Computed values

cubic Ir (Fm-3m), cleavage fracture on a (111) plane decorated with Fe_Ir substitutional defects, 3.91 Fe per nm² or 1 per 4 primitive cells of the plane, neutral cell, cut between atomic planes 2.22 Å apart, with Fe on the relaxed surface after cleaving by DFT-r2SCAN => WF (of the face with Fe) 5.37 eV
(0001) face of β-Si₃N₄ bearing 6.0 NH₂ and 6.0 NH per 100 Å², reaction N-H* + SnMe4 → N-SnMe3* + CH4 (first ligand exchange), 1.50 nm² cell by HSE06-D3(BJ)//r²SCAN+rVV10 with a CCSD(T) cluster correction (remark: not checked against measurements) => E(pre-reaction complex) − E(surface) − E(gas-phase reactant) -0.55 eV, E(separated products) − E(separated reactants) -0.80 eV, reaction energy ΔE from non-interacting reactants to adsorbed products, desorption not included -0.97 eV, energy of desorption of the volatile reaction product 0.17 eV